{"formula": "amorphous SiO2 film surface with an areal OH density of 4.1/nm²", "case": "bis(ethylcyclopentadienyl)ruthenium adsorbed on a full inhibitor layer of butyl(dimethylamino)dimethylsilane (bound by SiMe2(nBu)(NMe2) + H* → SiC6H15* + C2H7N; 2.1 per nm²), 1.45 nm² cell, gas at 10 Pa", "xc": "transition-state theory on ωB97M-V//r2SCAN+rVV10", "remark": "not checked against measurements; one patch of a glass that a learned potential made; the slab has a lower form; with estimated vibrations", "lg θ_eq for molecular adsorption at 250 °C, with no reactions considered": -6.9}